First-principles data

| Crystal | Space group | Case | Functional | Result |
|---|---|---|---|---|
| Ag2NiNpO6 | R-3 | - | r2SCAN+U | saturation magnetization 0.096 T; DOS spin polarization at EF 99 % |
| TiMnRuSb | F4̄3m, #216 | Sb-121 Moessbauer spectrometry | r2SCAN | Sb isomer shift δ (vs. InSb) 4.24 mm/s; Mössbauer quadrupole coupling of antimony 0.00 mm/s |
| Na2Er2O(BO3)2 | P21/c | - | r2SCAN | n-type DOS effective mass 0.57 m_e; effective DOS Nc (T = 300 K) 1.1e+19 cm^-3; ΔE to next CB 0.72 eV; hole effective mass mh* 6.7 m_e; density-of-states mass md* for holes 14 m_e; Nv at 300 K 1.3e+21 cm^-3 |
| Sr₂Mn₂Si₂C | C2/m, #12 | - | r2SCAN | theoretical band gap 0.00 eV |
| Ti4CoSn | P4/mcc | - | r2SCAN | theoretical Eg (with SOC) 0.00 eV |
| Mg₂CoN₂ | C2/m, #12 | - | r2SCAN | energy above hull (E_hull) 59 meV per atom; cohesive energy (E_coh) 4.10 eV per atom; mass density 3.83 g/cm³ |
| Zr₃Pd₄Bi₄ | Pm, #6 | - | r2SCAN | 6p orbital population per Bi atom (occupied states) 3.5; mean energy of the filled bismuth 6p states measured from the Fermi level -3.16 eV |
| CeAsO₃ | P2₁/m, #11 | - | r2SCAN+U | volume 13.9 A^3/atom |
| LaNiIn5 | P4/mmm | - | r2SCAN | ⟨q_Bader⟩(La) 1.23 e; ⟨q_Bader⟩(Ni) -0.52 e; ⟨q_Bader⟩(In) -0.14 e |
| Ba3SrPd | Pmn21 | - | r2SCAN+rVV10 | E_form -0.26 eV per atom |
| CsMo₂O₂(PO₄)(P₂O₇) | P2₁, #4 | - | r2SCAN+U | 2p orbital population per O atom (occupied states) 4.9; DOS-weighted average of E − E_VBM over occupied O 2p states -4.13 eV |
| NiCo(PO₄)₂ | P2₁/m, #11 | - | r2SCAN+U | 3d orbital population per Ni atom (occupied states) 8.0; DOS-weighted average of E − E_VBM over occupied Ni 3d states -3.24 eV; 3d orbital population per Co atom (occupied states) 6.8; DOS-weighted average of E − E_VBM over occupied Co 3d states -4.71 eV; 3p orbital population per P atom (occupied states) 1.0; DOS-weighted average of E − E_VBM over occupied P 3p states -5.15 eV |